Simulation summary

Compound, Symmetry, Method, Result
Nd3Cu2Ga3, #63, r²SCAN, energy of formation -0.55 eV per atom
Ca4Ta2O9, #165, r²SCAN, volume 13.4 Å³ per atom
K2NiF4-type Sr2MnO4, -, r²SCAN, net moment 0.00 μB per atom
TeF4 (012), #19, r2SCAN+rVV10, surface energy 0.33 J/m²